DFT results

Formula  Space group  Theory  Result
Ba2Mo3O10  C2/m  HSE06, on the structure from r2SCAN+U  electronic permittivity 5.68
CuMoO4-III  -  HSE06, on the structure from r2SCAN+U  electronic permittivity 5.25
Hg2BeTe3  Cmc2_1  r²SCAN  electronic permittivity 10.37; lowest optical vibration at Γ 22 cm⁻¹; highest vibration at Γ, with the longitudinal shift 440 cm⁻¹; mean frequency of the polar vibrations 67 cm⁻¹
ilmenite CdTiO3  R-3  r2SCANh  electronic permittivity 4.86; lowest optical vibration at Γ 116 cm⁻¹; highest vibration at Γ, with the longitudinal shift 762 cm⁻¹